Computed values

crystal & space group & functional & magnetic moment [μB/atom] \\
\hline
Co5(PO4)3 & P1 & r2SCAN meta-GGA & 0.4 \\